DFT results

Crystal; System; Method; Remark; min. d(O–Hf), adsorbate O to surface Hf [Å]; Largest change in sulfur-chlorine bond length on adsorption [Å]; Largest change in sulfur-oxygen bond length on adsorption [Å]
SOCl2 adsorbed on fluorinated monoclinic HfO2(-111), with 18.3 F per nm²; coverage 0.76 per nm², intact; r2SCAN+rVV10; "the surface is metastable, as it has a lower form; a bond of the surface opens"; 2.33; -0.057; 0.026